Compound  Symmetry  Case  Method  Result
Ag2Au3  P4/m  (111) surface  DFT-r2SCAN  surface energy 1.04 J/m²
As4 Sr3  Fdd2  -  r²SCAN+rVV10  bulk modulus 43 GPa
MnHg2In4Sn2  C2/m  -  DFT-r2SCAN  mean ε2 of the transitions between bands from 800 to 2500 nm 75.8; mean absorption of a small sphere in water from 700 to 1350 nm 2.4 μm² per μm³; mean absorption of a small sphere in water from 400 to 700 nm 10.3 μm² per μm³
(100)-oriented Bi1 Nb1 O4 surface  P2/c  -  DFT-r2SCAN  surface energy 0.57 J/m²